First-principles data

Compound; Space group; System; Method; Remark; Result
In2LiPd; Fm-3m; -; HISS+SOC; -; "density of states within about 0.2 eV of the Fermi energy 0.201 states/eV per atom; Fermi velocity averaged over the Fermi surface 13.28 10⁵ m/s"
Zr2VC3; P-3m1; -; revTPSS; -; density of states within about 0.2 eV of the Fermi energy 0.399 states/eV per atom
B20 rhodium monogermanide; P213; -; LDA (VWN); doubtful: the average over energy may be far from the value at the Fermi level itself, and can even change the other way; density of states within about 0.2 eV of the Fermi energy 0.265 states/eV per atom
Sn2Zr; Cmcm; -; HSE; -; "density of states within about 0.2 eV of the Fermi energy 0.280 states/eV per atom; GH 56.48 GPa; Young's modulus (Voigt–Reuss–Hill average) 140.7 GPa; Poisson's ratio (Voigt–Reuss–Hill average) 0.246; polycrystalline longitudinal elastic wave velocity vl 4.587 km/s; vt (polycrystal) 2.663 km/s"
Ga2InN2As; Imm2; -; GGA-PBEsol; -; density of states within about 0.2 eV of the Fermi energy 0.185 states/eV per atom
SnScTe; P4/nmm; at a pressure of 2 GPa; DFT-LDA; -; density of states within about 0.2 eV of the Fermi energy 0.482 states/eV per atom
CuPtW; P4/nmm; -; LAK; -; density of states within about 0.2 eV of the Fermi energy 0.417 states/eV per atom
ZnPdSrBa; R3m; -; mBEEF; -; density of states within about 0.2 eV of the Fermi energy 0.653 states/eV per atom
GaAg3Ba2; Pmm2; -; DFT-LDA; -; density of states within about 0.2 eV of the Fermi energy 0.642 states/eV per atom
InCu5; C2/m; (001) biaxial strain, ε = -1.5%; r²SCAN; -; "density of states within about 0.2 eV of the Fermi energy 0.295 states/eV per atom; strain-induced change in total energy 4.829 meV/atom; average in-plane stress (tensile positive) -4.033 GPa"
V2WB6; P6/mmm; -; WC; -; density of states within about 0.2 eV of the Fermi energy 0.445 states/eV per atom
ZnMoSc2; P4/mmm; -; r²SCAN; -; "density of states within about 0.2 eV of the Fermi energy 1.182 states/eV per atom; Fermi velocity averaged over the Fermi surface 3.527 10⁵ m/s"
CrB-type tantalum monoboride; -; sheared by +3% between the [100] and [010] axes; r2SCAN-L; -; "density of states within about 0.2 eV of the Fermi energy 0.211 states/eV per atom; Fermi velocity averaged over the Fermi surface 6.415 10⁵ m/s; strain-induced change in total energy 7.611 meV/atom; shear stress component 7.237 GPa"
Ti2Al; P-62m; -; DFT-LDA; -; density of states within about 0.2 eV of the Fermi energy 0.753 states/eV per atom
Ga2Co2Ge; P-3m1; -; HSE; -; "density of states within about 0.2 eV of the Fermi energy 0.431 states/eV per atom; GH 80.26 GPa; Young's modulus (Voigt–Reuss–Hill average) 207.8 GPa; single-crystal elastic constant C11 271.8 GPa; single-crystal elastic constant C12 128.2 GPa; single-crystal elastic constant C13 102.1 GPa"
CaRhN; P42/mmc; -; DFT-LDA; -; density of states within about 0.2 eV of the Fermi energy 0.438 states/eV per atom
W4C3; Cmmm; -; GGA-PBEsol; -; "density of states within about 0.2 eV of the Fermi energy 0.383 states/eV per atom; GH 210.3 GPa; Young's modulus (Voigt–Reuss–Hill average) 532.6 GPa; Poisson's ratio (Voigt–Reuss–Hill average) 0.266; polycrystalline longitudinal elastic wave velocity vl 6.321 km/s; vt (polycrystal) 3.569 km/s"
PtHf; P21/m; -; r2SCAN+SOC; -; "density of states within about 0.2 eV of the Fermi energy 0.451 states/eV per atom; Fermi velocity averaged over the Fermi surface 4.043 10⁵ m/s"
Ru2LuB2; I4/mmm; -; GGA-PBEsol; -; "density of states within about 0.2 eV of the Fermi energy 0.595 states/eV per atom; GH 56.86 GPa; Young's modulus (Voigt–Reuss–Hill average) 131.2 GPa; single-crystal elastic constant C11 140.6 GPa; single-crystal elastic constant C12 -24.76 GPa; single-crystal elastic constant C13 54.41 GPa"
PtCaSiN; P4/nmm; -; DFT-LDA; -; density of states within about 0.2 eV of the Fermi energy 0.196 states/eV per atom
HfVCS; P-6m2; -; GGA-PBEsol; -; "density of states within about 0.2 eV of the Fermi energy 0.445 states/eV per atom; GH 133.3 GPa; Young's modulus (Voigt–Reuss–Hill average) 326.9 GPa; single-crystal elastic constant C11 352.1 GPa; single-crystal elastic constant C12 102.0 GPa; single-crystal elastic constant C13 130.2 GPa"
Pd5ZnTa4; Cmmm; -; DFT-LDA; -; density of states within about 0.2 eV of the Fermi energy 0.796 states/eV per atom
Cu2ZrY; Fm-3m; -; WC; -; "density of states within about 0.2 eV of the Fermi energy 1.316 states/eV per atom; Fermi velocity averaged over the Fermi surface 2.615 10⁵ m/s; maximum local spin moment 0.000 μ_B"
BSe (boron monoselenide); P63mc; -; rev-vdW-DF2; -; "density of states within about 0.2 eV of the Fermi energy 0.370 states/eV per atom; Fermi velocity averaged over the Fermi surface 6.253 10⁵ m/s; relative total energy (R-3m phase taken as zero) 871.5 meV/atom"
BGa4P4Sb; R3m; -; GGA-PBEsol; -; density of states within about 0.2 eV of the Fermi energy 0.122 states/eV per atom
Sr2Ni3; P-3m1; -; MS2; -; density of states within about 0.2 eV of the Fermi energy 0.791 states/eV per atom
Al3PtNb2; Cmmm; (001) biaxial strain, ε = +1%; WC; -; density of states within about 0.2 eV of the Fermi energy 0.396 states/eV per atom
Ca2CuO3; Immm; -; PBEsol+SOC; -; density of states within about 0.2 eV of the Fermi energy 0.119 states/eV per atom
A15 trichromium silicide; -; (001) in-plane biaxial strain of -3.6%, no out-of-plane cell relaxation; r²SCAN; -; "density of states within about 0.2 eV of the Fermi energy 0.585 states/eV per atom; strain-induced change in total energy 67.22 meV/atom; average in-plane stress (tensile positive) -29.13 GPa"
Zr4AgGa; I422; -0.8% uniaxial strain along [100]; HSE; -; density of states within about 0.2 eV of the Fermi energy 0.781 states/eV per atom
TiPtTe3S; P3m1; in the PtPdTe3S lattice; r2SCAN+D3(BJ); -; "density of states within about 0.2 eV of the Fermi energy 0.564 states/eV per atom; near-EF spin polarization 72.64 %; maximum local spin moment 0.402 μ_B"
NbHfWO6; P312; in the WHfTiO6 lattice; DFT-LDA; -; density of states within about 0.2 eV of the Fermi energy 0.748 states/eV per atom